Simulation summary

DFT (PBEsol) run on ordered ScSb0.5P0.5 (P6_3/mmc) finished: single-crystal elastic constant C33 = 134.4 GPa, single-crystal elastic constant C44 = 74.94 GPa, νH = 0.309, longitudinal wave velocity of the polycrystalline aggregate = 5.286 km s⁻¹, isotropic aggregate VS = 2.780 km s⁻¹, elastic-constant Debye temperature TD = 335.1 K
hybrid DFT (HSE06) run on BaCdIr2 (R-3m) finished: single-crystal elastic constant C33 = 120.7 GPa, single-crystal elastic constant C44 = 8.25 GPa, νH = 0.343
DFT (PBEsol) run on Ag5Nb (P4/mmm) finished: single-crystal elastic constant C33 = 168.0 GPa, single-crystal elastic constant C44 = 58.22 GPa, νH = 0.384, longitudinal wave velocity of the polycrystalline aggregate = 4.137 km s⁻¹, isotropic aggregate VS = 1.795 km s⁻¹, elastic-constant Debye temperature TD = 236.2 K
DFT (PBEsol) run on MgAl2HfO6 (R3) finished: single-crystal elastic constant C33 = 272.4 GPa, single-crystal elastic constant C44 = 99.00 GPa, νH = 0.268, longitudinal wave velocity of the polycrystalline aggregate = 7.327 km s⁻¹, isotropic aggregate VS = 4.124 km s⁻¹, elastic-constant Debye temperature TD = 640.0 K
hybrid DFT (HSE06) run on Sc2AlN (P63/mmc) finished: single-crystal elastic constant C33 = 242.9 GPa, single-crystal elastic constant C44 = 83.27 GPa, νH = 0.201, longitudinal wave velocity of the polycrystalline aggregate = 8.268 km s⁻¹, isotropic aggregate VS = 5.057 km s⁻¹, elastic-constant Debye temperature TD = 658.9 K
DFT (PBEsol) run on Cu4SSeTe2 (P3m1) finished: single-crystal elastic constant C33 = 124.0 GPa, single-crystal elastic constant C44 = 11.28 GPa, νH = 0.429, longitudinal wave velocity of the polycrystalline aggregate = 3.800 km s⁻¹, isotropic aggregate VS = 1.343 km s⁻¹, elastic-constant Debye temperature TD = 165.1 K
DFT (PBEsol) run on RbLiSe (P4/nmm) finished: single-crystal elastic constant C33 = 35.48 GPa, single-crystal elastic constant C44 = 11.42 GPa, νH = 0.249, longitudinal wave velocity of the polycrystalline aggregate = 3.419 km s⁻¹, isotropic aggregate VS = 1.978 km s⁻¹, elastic-constant Debye temperature TD = 221.2 K
DFT (PBEsol) run on CoRh5 (P4/mmm) finished: single-crystal elastic constant C33 = 420.7 GPa, single-crystal elastic constant C44 = 202.1 GPa, highest spin moment of any atom = 1.565 μ_B, νH = 0.257, longitudinal wave velocity of the polycrystalline aggregate = 6.362 km s⁻¹, isotropic aggregate VS = 3.636 km s⁻¹